compound	system	theory	remark	change in energy once the other metal atoms can change sites [eV]
α-AlF3(01-12) at the hexacoordinated surface site	vacancy left by removing a top Al atom (originally bonded to 6 F) and 3 F, 1.92 nm² slab cell	r²SCAN+rVV10	not checked against measurements	-0.29